Computed values

A surface Co atom (bonded to 9 Co, and to 2 O of the adsorbate; 0.3 Å above the adsorbate-free surface's top heavy atom) beside the adsorbed product of the step O2 → O* + O* (O2 dissociates at its O-O bond) on bare Co(0001) (coverage 1.19 per nm²) was studied in r2SCAN on r2SCAN+rVV10 geometries (remark: the product may have lower forms), where its ground-state Bader charge of Co equals 0.50 e, its final-state Bader charge of Co, including the core-hole charge equals 0.31 e, its site-resolved Co spin moment in the electronic ground state equals 1.96 Bohr magnetons and its Co local magnetic moment (spin part, with core hole) equals 0.59 Bohr magnetons.
Within r2SCAN meta-GGA, an extra Co atom in hydrogenated amorphous silicon carbonitride (SiCN:H) with 21% H (charge +1, mean over cells) (remark: the glass is a bond-switching model; the guest binds to a flaw of the glass in some cells) is found to have an atoms-in-molecules charge of Co in the pre-migration state of 0.52 e, a N↑ − N↓ in the initial state of migration of 1 Bohr magnetons, a Co nearest-neighbor distance before migration of 1.89 angstrom and a strain energy of the amorphous host at the initial state of the hop of 1.02 eV.
Within r2SCAN meta-GGA, vacancy-mediated migration of cobalt in tetragonal copper dialuminide (I4/mcm, No. 140) (Co substituting for Al together with an Al vacancy as the initial state, whose lowest-energy solute-vacancy complex places Co on an Cu site) is found to have a Q_Bader(Co), lowest-energy state of -2.76 e, a magnetic moment of Co in the lowest-energy state of 0 Bohr magnetons, a ΔV_rel (ground state) of -10.3 Å3, a nearest cobalt-copper separation in the lowest-energy state of 2.38 angstrom and a nearest cobalt-aluminum separation in the lowest-energy state of 2.39 angstrom.